DFT results

hydroxylated SiO2(101) in the α-cristobalite phase with 4.9 single (Q³) silanol sites per nm², reaction O-[C3H9Si]* + MoCl5 → O-MoCl4* + [C3H9Si]Cl at a full inhibitor layer of (dimethylamino)trimethylsilane (bound by SiMe3(NMe2) + H* → SiC3H9* + C2H7N; 2.5 per nm²), 1.63 nm² supercell by r2SCAN+rVV10 => Bader charge of the reacting O atom at the transition state -1.44 e, Bader charge of the reacting Si atom at the transition state 2.81 e, Bader charge of the reacting Mo atom at the transition state 2.19 e, Bader charge of the reacting Cl atom at the transition state -0.50 e
hydroxylated monoclinic HfO2(-111), with 2.3 terminal OH and 2.3 bridging OH per nm², reaction O-H* + Ru(EtCp)2 → O-Ru(EtCp)* + EtCpH (Ru(EtCp)2 = bis(ethylcyclopentadienyl)ruthenium) at a full inhibitor layer of (dimethylamino)trimethylsilane (bound by SiMe3(NMe2) + H* → SiC3H9* + C2H7N; 3.1 per nm²), less one molecule per cell,, 1.31 nm² cell, gas at 10 Pa by transition-state theory on optB88-vdW//r2SCAN+rVV10 (remark: not checked against measurements; the reference layer relaxed to a lower form; with estimated vibrations) => log10 of the net rate per site in s⁻¹, ignoring competing reactions (150 °C) -18.6, log10 of the net rate per site in s⁻¹, ignoring competing reactions (250 °C) -15.3, log10 of the net rate per site in s⁻¹, ignoring competing reactions (350 °C) -13.1
bare W(110), Mo(CO)6 adsorbed on a full inhibitor layer of aniline (bound by aniline → C6H6N* + ½ H2; 2.7 per nm²), less one molecule per cell,, 1.48 nm² cell by r2SCAN+rVV10 => shortest distance from the molecule's O to the surface's W 2.25 Å, height of the precursor's Mo above the undisturbed layer's top heavy atom 2.9 Å, net Bader charge of the adsorbed molecule -0.28 e
bare (100) face of TiN, reaction AlH3(NMe3) → AlH2(NMe3)* + H* (AlH3(NMe3) = trihydrido(trimethylamine)aluminium), 1.16 nm² supercell by optB88-vdW//r2SCAN+rVV10 (remark: not checked against measurements; its electronic state is in doubt) => reaction energy (from the separated reactants to the adsorbed products) -1.05 eV